Formula, System, Theory, Remark, Result
F on O's site in amorphous InGaZnO4 (cooled at 270 K/ps), "at an O site originally bonded to Ga at 1.87 Å, Zn at 2.03 Å, Zn at 2.05 Å, In at 2.26 Å", HSE06, a learned potential made the glass; not checked against measurements; one site in one model; includes a lasting rearrangement of the glass, (1-/1+) transition level below the conduction band -0.51 eV
a-InGaZnO (In:Ga:Zn = 2:3:1) with one O atom replaced by N, "on a host O site, original nearest neighbours Ga (1.87 Å), Ga (2.04 Å), In (2.26 Å) and In (2.41 Å)", HSE06 (relaxed in HSE06), "a learned potential made the glass; not checked against measurements, and a related check on crystals missed; one site in one model; may include the glass's own relaxation", (0/1+) donor level below the conduction band 1.28 eV; (1-/0) acceptor level below the conduction band 1.27 eV; (1-/1+) transition level above the valence band 1.47 eV; (0/1+) donor level above the valence band 1.46 eV; (1-/0) acceptor level above the valence band 1.47 eV
O-vacancy defect in a-In-Ga-Zn-O of metal composition In:Ga:Zn = 3:1:2 (atomic), "N = 168 atoms, sample 1", r2SCAN, a learned potential made the glass; not checked against measurements; the RPA puts such levels lower in energy; corrected for the glass's own relaxation; the neutral vacancy may ionise in a larger cell, "trap depth below EC of the (+2/0) level, with the energetically preferred site taken for each charge -0.87 eV"
single Br atom adsorbed on a suspended h-BN monolayer, -, HSE06, the conduction band edge is a weakly bound state; such values missed their lab check, (0/1+) donor level below the conduction band 6.03 eV; (1-/0) acceptor level below the conduction band 3.09 eV
amorphous Ga2O3 with one O atom replaced by F, "at an O site with original Ga–O bond lengths of 1.81, 1.89 and 1.90 Å", r2SCAN, "a learned potential made the glass; not checked against measurements; one site in one model; the ion has left its site, so it's more like an interstitial near a neutral vacancy", (1-/1+) transition level below the conduction band -0.06 eV
"molecular O2 trapped interstitially in an amorphous In/Ga/Zn oxide, In:Ga:Zn = 2:1:1", "cavity-adjacent site, triplet η¹-O2 on Zn when q = 0, r(Zn–O) = 2.43 Å, terminal O not metal-coordinated", DD-PBE0, "a learned potential made the glass; not checked against measurements, and a related check on crystals missed; one site in one model", (2-/0) transition level below the conduction band 0.84 eV; (1-/0) acceptor level below the conduction band 0.48 eV; (2-/1-) double acceptor level below the conduction band 1.20 eV
"H_i defect in amorphous In-Ga-Zn oxide, cation ratio In:Ga:Zn = 2:1:2", mean of the samples, DD-PBE0, a learned potential made the glass; not checked against measurements, level depth EC − ε(+1/-1) with each charge at its own most stable site (charge -1 limited to the hydride form) -0.71 eV
a-InGaZnO (In:Ga:Zn = 2:2:1) with one O atom replaced by N, O site originally coordinated by two Ga at 1.86 and 1.92 Å and one In at 2.17 Å, DD-PBE0, "a learned potential made the glass; not checked against measurements, and a related check on crystals missed; one site in one model", (1-/1+) transition level below the conduction band 1.53 eV; (1-/1+) transition level above the valence band 1.91 eV
nitrogen substituting for oxygen in amorphous indium gallium oxide with In:Ga = 1:1, O site originally coordinated by two Ga at 1.88 and 1.90 Å and one In at 2.18 Å, HISS, "a learned potential made the glass; not checked against measurements, and a related check on crystals missed; a single hole may be bound too weakly; one site in one model; may include the glass's own relaxation", (0/1+) donor level below the conduction band 0.38 eV; (1-/0) acceptor level below the conduction band 1.27 eV; (0/1+) donor level above the valence band 3.16 eV; (1-/0) acceptor level above the valence band 2.27 eV
"O_i defect in amorphous In-Ga-Zn oxide, cation ratio In:Ga:Zn = 1:3:6", "at a site where it rests at charge 0 as a peroxide ion, with O bonded to Ga at 1.92 Å, Zn at 2.13 Å, Zn at 2.19 Å, and O bonded to Zn at 2.08 Å, Ga at 2.08 Å", HSE06 (relaxed in HSE06), "a learned potential made the glass; not checked against measurements, and a related check on crystals missed; one site in one model; a lower form of another sort isn't counted", (1-/0) acceptor level below the conduction band 0.85 eV; (1-/0) acceptor level above the valence band 1.77 eV
interstitial O in amorphous In-Ga-O with an In/Ga atomic ratio of 2/1, "at a site where it rests at charge 0 as a peroxide ion, with O bonded to Ga at 2.14 Å, In at 2.24 Å, In at 2.44 Å, and O bonded to Ga at 2.05 Å, In at 2.23 Å, In at 2.40 Å, In at 2.63 Å", r2SCAN, "a learned potential made the glass; not checked against measurements, and a related check on crystals missed; a single hole may be bound too weakly; one site in one model", (1-/0) acceptor level below the conduction band 0.94 eV; (2-/1-) double acceptor level below the conduction band 1.09 eV; (1-/0) acceptor level above the valence band 0.56 eV; (2-/1-) double acceptor level above the valence band 0.41 eV
a-InGaZnO (In:Ga:Zn = 3:2:1) with one O atom replaced by F, "on the oxygen site formerly bound to gallium at 1.91 Å, indium at 2.17 and 2.21 Å and zinc at 2.24 Å", DD-PBE0, a learned potential made the glass; not checked against measurements; one site in one model, (1-/1+) transition level below the conduction band -0.64 eV
a-InGaZnO (In:Ga:Zn = 3:1:1) with one O atom replaced by N, "O site, first-shell In at 2.12, 2.24, 2.34 and 2.37 Å in the undefected cell", HSE06 (relaxed in HSE06), "a learned potential made the glass; not checked against measurements, and a related check on crystals missed; one site in one model", (1-/0) acceptor level below the conduction band 0.76 eV; (1-/0) acceptor level above the valence band 1.47 eV
interstitial O in amorphous In-Ga-Zn oxide (In:Ga:Zn = 5:1:6), "at a site where it rests at charge 0 as a peroxide ion, with O bonded to Zn at 2.05 Å, Zn at 2.16 Å, In at 2.22 Å, and O bonded to Zn at 1.94 Å, Zn at 2.24 Å, In at 2.32 Å, Zn at 2.46 Å", HSE06, "a learned potential made the glass; not checked against measurements, and a related check on crystals missed; a single hole may be bound too weakly; one site in one model", (1-/0) acceptor level below the conduction band 0.18 eV; (2-/1-) double acceptor level below the conduction band 1.18 eV; (1-/0) acceptor level above the valence band 1.92 eV; (2-/1-) double acceptor level above the valence band 0.92 eV
V_O in amorphous In-Zn-O (In:Zn = 2:1 at. ratio), "N = 168 atoms, sample 8", HSE06, a learned potential made the glass; not checked against measurements; the RPA puts such levels lower in energy, "trap depth below EC of the (+2/0) level, with the energetically preferred site taken for each charge -0.74 eV"
an O vacancy in amorphous In-Ga-Zn oxide (In:Ga:Zn = 4:1:1), 174-atom sample no. 3, HISS, a learned potential made the glass; not checked against measurements, "trap depth below EC of the (+2/0) level, with the energetically preferred site taken for each charge 0.00 eV"
interstitial O in amorphous In-Zn-O with an In/Zn atomic ratio of 1/5, "site where the 0 charge state forms a peroxide anion, one O coordinated to three Zn at 1.99, 2.01 and 2.30 Å, the other to two Zn at 1.96 and 2.05 Å", DD-PBE0, "a learned potential made the glass; not checked against measurements, and a related check on crystals missed; one site in one model", (2-/0) transition level below the conduction band 0.68 eV; (2-/0) transition level above the valence band 1.99 eV
"H_i defect in amorphous In-Ga-Zn oxide, cation ratio In:Ga:Zn = 1:4:1", "N = 174 atoms, sample 5", r2SCAN, a learned potential made the glass; not checked against measurements; the RPA puts such levels lower in energy, level depth EC − ε(+1/-1) with each charge at its own most stable site (charge -1 limited to the hydride form) -0.84 eV
an O vacancy in amorphous In-Ga-Zn oxide (In:Ga:Zn = 1:2:1), 171-atom sample no. 4, DD-PBE0, a learned potential made the glass; not checked against measurements, "trap depth below EC of the (+2/0) level, with the energetically preferred site taken for each charge 0.10 eV"
interstitial O in amorphous Ga-Zn oxide (Ga:Zn = 1:1), "at a site where it rests at charge 0 as a peroxide ion, with O bonded to Zn at 2.10 Å, Ga at 2.25 Å, Ga at 2.27 Å, Zn at 2.34 Å, and O bonded to Zn at 1.98 Å, Zn at 2.06 Å, Zn at 2.06 Å", HSE06 (relaxed in HSE06), "a learned potential made the glass; not checked against measurements, and a related check on crystals missed; the RPA puts such levels lower in energy; one site in one model", (2-/0) transition level below the conduction band 1.51 eV
O-vacancy defect in a-In-Ga-Zn-O of metal composition In:Ga:Zn = 1:3:2 (atomic), "N = 168 atoms, sample 8", HSE06, a learned potential made the glass; not checked against measurements; the RPA puts such levels lower in energy, "trap depth below EC of the (+2/0) level, with the energetically preferred site taken for each charge -0.07 eV"
interstitial H in amorphous In-Ga-Zn oxide (In:Ga:Zn = 2:1:3), mean over sites, DD-PBE0, "a learned potential made the glass; not checked against measurements; some of its traps are shallow in r2SCAN, and may ionise in a larger cell", "(1-/1+) transition level below the conduction band -0.42 eV; trap depth below EC of the (+1/-1) level, after any downhill migration hop in each charge state -0.42 eV"
interstitial O in amorphous Ga-Zn-O with an Ga/Zn atomic ratio of 1/5, "site where the 0 charge state forms a peroxide anion, each O coordinated to two Zn, at 2.03 and 2.04 Å for one O and 1.90 and 2.16 Å for the other", HISS, "a learned potential made the glass; not checked against measurements, and a related check on crystals missed; a single hole may be bound too weakly; one site in one model", (1-/0) acceptor level below the conduction band 1.70 eV; (2-/1-) double acceptor level below the conduction band 1.81 eV; (1-/0) acceptor level above the valence band 1.70 eV; (2-/1-) double acceptor level above the valence band 1.59 eV
nitrogen substituting for oxygen in amorphous indium gallium oxide with In:Ga = 3:1, "on a host O site, original nearest neighbours Ga (1.84 Å), Ga (1.98 Å), In (2.24 Å) and In (2.43 Å)", DD-PBE0, "a learned potential made the glass; not checked against measurements, and a related check on crystals missed; one site in one model", (1-/1+) transition level below the conduction band 0.60 eV; (1-/1+) transition level above the valence band 2.42 eV